Simulation summary

C [Fd-3m], at 6 GPa | PBE (remark: without LO-TO splitting) | highest-frequency Γ mode without LO–TO splitting 1310 cm^-1; vs experimental value: C (diamond, Fd-3m) at ambient pressure: highest zone-centre phonon 1332 cm⁻¹ (single crystal, Raman)
Zn3In2 [R-3m] | PET-OMAD-S (machine-learned potential) (remark: without LO-TO splitting) | highest-frequency Γ mode without LO–TO splitting 203 cm^-1
trigonal Pb2CdTe3 [P-3m1] | PBEsol (remark: without LO-TO splitting) | highest-frequency Γ mode without LO–TO splitting 119 cm^-1
breithauptite (NiSb) [P63/mmc], +3% uniaxial strain along [0001] | SevenNet-l3i5 (machine-learned potential) (remark: without LO-TO splitting) | highest-frequency Γ mode without LO–TO splitting 208 cm^-1